Simulation summary

With rSCAN, we obtain for GdCoAgB2 (I-4m2, No. 119) a computed band gap of 0.0 eV.